Computed values

Q: What does DFT-r2SCAN give for Cl substitution for Ni at the (110) TB in MnP-type NiSi (replacing Ni at the most compressed boundary site, coverage of one solute atom per 0.68 nm²) (remark: not checked against measurements; the solute relaxes over 1 Å off that site)?
A: The energy change on moving the solute from a substitutional site in bulk NiSi to the segregation site is -0.37 eV.

Q: What does rev-vdW-DF2 give for P substituting for Ni at the coincidence interface of Pnma NiSi(010) with two sheets of graphene (interfacial area of 1.13 nm² per solute, 4:21 surface-cell matching, rotated 12.6°, strains of 2.4% and 1% applied to the graphene) (remark: not checked against measurements; an idealized interface, with no sites tried inside the graphene)?
A: The segregation energy at the most stable site, relative to a substitutional site in bulk NiSi (negative = favorable segregation) is -2.85 eV.